Computed values

Ti6PdSn (P3)
functional: PET-OMAD-S (machine-learned potential)
enthalpy of formation: -0.35 eV/atom

Pb3GeS2SeTe (I4mm, #107)
functional: DFT (PBEsol)
enthalpy of formation: -0.37 eV/atom

InGaAl2Sb4 (P222, #16)
functional: DFT (PBEsol)
enthalpy of formation: 0.02 eV/atom

Sc8Co4SnSb3 (Cm, #8)
functional: HSE06 hybrid DFT
remark: doubtful: it includes the strain energy of another functional's geometry
enthalpy of formation: -0.52 eV/atom